Relaxed structures from a DFT study of the aqueous cleavage of the Si-N bond of Si(NHSiH3)2(NH2)-NHSiH3 (a cluster model of silicon nitride) by H2PO4⁻; 3 further explicit waters

They can include metastable forms and fragments. Learned potentials proposed many of the starting structures.

The reactants' complex (22 H, 4 N, 7 O, 1 P and 4 Si atoms, charge -1, singlet), relaxed in B3LYP-D4 in a continuum of water:
38
pbc="F F F"
N 0.286 0.034 1.745
Si -0.993 -0.789 0.756
N -0.87 -0.098 -0.784
Si -2.148 0.455 -1.802
N -2.497 -0.534 1.512
Si -3.718 -1.731 1.81
N -0.64 -2.455 0.708
Si -0.313 -3.373 -0.727
O 4.167 0.97 -0.903
P 2.955 0.052 -0.871
O 2.613 -0.468 0.524
O 3.455 -1.247 -1.749
O 1.734 0.624 -1.594
O -0.255 2.816 1.514
O 3.816 3.539 -0.262
O 1.1 3.115 -0.8
H 1.244 -0.118 1.284
H 0.346 -0.312 2.709
H 0.093 0.128 -1.112
H -2.699 1.776 -1.39
H -3.274 -0.512 -1.798
H -1.619 0.59 -3.182
H -2.744 0.424 1.766
H -4.083 -2.46 0.57
H -3.278 -2.739 2.808
H -4.912 -1.024 2.332
H -0.565 -2.966 1.59
H 0.931 -2.937 -1.412
H -0.157 -4.789 -0.316
H -1.422 -3.266 -1.707
H 0.115 1.066 1.783
H 4.279 4.062 -0.933
H 2.769 -1.933 -1.803
H -1.195 2.93 1.306
H 0.22 2.96 0.649
H 1.275 2.187 -1.116
H 2.005 3.438 -0.59
H 3.982 2.584 -0.514

The products' complex (22 H, 4 N, 7 O, 1 P and 4 Si atoms, charge -1, singlet), relaxed in B3LYP-D4 in a continuum of water:
38
pbc="F F F"
N 0.213 1.073 -2.988
Si -0.239 0.785 -1.345
N -1.63 -0.195 -1.387
Si -2.912 -0.371 -0.241
N -0.502 2.13 -0.32
Si 0.621 2.846 0.785
N 0.465 -0.695 3.204
Si -1.009 0.154 3.611
O 1.699 -2.257 -1.392
P 1.672 -1.324 -0.215
O 0.573 -1.876 0.794
O 2.975 -1.069 0.492
O 1.119 0.11 -0.669
O 3.31 0.435 2.703
O 0.858 -1.561 -3.868
O -1.754 -2.327 -3.577
H 1.073 1.603 -3.135
H -0.512 1.456 -3.596
H -1.678 -0.87 -2.162
H -4.036 -1.059 -0.925
H -2.541 -1.182 0.949
H -3.371 0.951 0.248
H -1.351 2.671 -0.489
H 1.914 3.181 0.131
H 0.007 4.097 1.294
H 0.931 1.969 1.935
H 0.676 -1.475 3.831
H -1.45 0.962 2.456
H -2.029 -0.874 3.929
H -0.86 1.06 4.782
H 0.515 -1.4 1.698
H -2.236 -2.054 -4.372
H 1.317 -0.123 3.139
H 3.194 -0.118 1.886
H 1.211 -1.871 -2.995
H 0.661 -0.607 -3.69
H -0.807 -2.1 -3.765
H 3.912 -0.076 3.263

An intermediate (22 H, 4 N, 7 O, 1 P and 4 Si atoms, charge -1, singlet), relaxed in B3LYP-D4 in a continuum of water:
38
pbc="F F F"
N 1.014 1.982 1.605
Si 0.455 0.198 0.688
N -0.967 0.233 1.709
Si -2.007 -1.121 2.015
N 1.958 -0.449 1.271
Si 2.421 -2.109 1.369
N 0.398 1.029 -0.856
Si 0.525 2.677 -1.363
O -1.196 -3.347 -1.024
P -0.46 -2.076 -1.317
O -0.014 -1.382 0.028
O -1.157 -1.05 -2.192
O 0.91 -2.505 -2.047
O 2.524 -0.337 -2.267
O -2.997 1.821 0.205
O -3.549 0.053 -1.862
H 1.546 -1.749 -2.175
H 1.896 2.375 1.262
H -1 0.931 2.451
H -1.307 -2.346 2.476
H -2.922 -0.695 3.11
H -2.843 -1.474 0.845
H 2.608 0.177 1.741
H 1.421 -2.973 2.047
H 3.665 -2.142 2.188
H 2.743 -2.738 0.065
H -0.201 0.496 -1.504
H 0.242 2.729 -2.818
H -0.411 3.601 -0.666
H 1.896 3.194 -1.113
H 3.307 -0.45 -1.707
H -2.266 1.352 0.66
H 0.313 2.727 1.548
H 1.915 0.232 -1.735
H 1.158 1.815 2.606
H -3.219 1.229 -0.551
H -3.739 0.48 -2.71
H -2.661 -0.388 -1.986

An intermediate (22 H, 4 N, 7 O, 1 P and 4 Si atoms, charge -1, singlet), relaxed in B3LYP-D4 in a continuum of water:
38
pbc="F F F"
N -1.466 -0.899 -1.275
Si 0.153 -0.143 -0.447
N 0.588 -1.659 0.254
Si 0.004 -3.278 0.06
N 0.807 0.321 -1.993
Si 2.207 -0.342 -2.758
N 1.703 0.727 0.505
Si 2.103 2.384 -0.059
O -1.704 1.777 2.478
P -2.145 1.085 1.191
O -3.123 1.916 0.366
O -2.606 -0.355 1.406
O -0.792 0.998 0.288
O 0.626 0.754 3.213
O -1.133 -1.546 3.374
O -2.871 1.504 -2.255
H -1.33 -1.668 -1.936
H -1.948 -0.143 -1.794
H 1.361 -1.624 0.916
H -1.386 -3.454 0.555
H 0.001 -3.684 -1.371
H 0.907 -4.171 0.822
H 0.114 0.671 -2.658
H 1.961 -1.652 -3.423
H 2.708 0.598 -3.792
H 3.252 -0.553 -1.726
H 2.548 0.145 0.451
H 3.108 2.264 -1.134
H 0.892 3.081 -0.521
H 2.692 3.108 1.092
H -2.131 -1.19 -0.546
H -0.242 1.211 2.992
H 1.442 0.747 1.512
H 1.009 1.251 3.95
H -1.696 -1.156 2.655
H -0.417 -0.887 3.468
H -2.225 2.148 -2.58
H -2.977 1.713 -1.28
